Ti₄C₃Sb (C2/m, #12) by PBEsol → cell volume per atom 12 Å³ per atom
HfTi2VN4 (P4mm), neutral N vacancy (next to 1 Hf, 1 Ti and 4 V), 32-atom cell by r²SCAN → DOS within ~0.4 eV of E_F 0.443 states/eV per atom
rubidium potassium gold phosphide RbKAuP (Ama2, #40), substitutional silicon impurity at the phosphorus site, 1 in 8 by r²SCAN → unit-cell edge length a 6.389 Å, b lattice parameter 7.504 Å, c lattice constant 10.05 Å, mean dopant–neighbour distance over the 2 closest atoms 2.403 Å, relative change in mean atomic volume 1.365 %
rubidium rhodium fluoride Rb₂RhF₆ (P-3m1, #164) by vdW-DF-C09 → largest local magnetic moment (spin contribution) 0.639 Bohr magnetons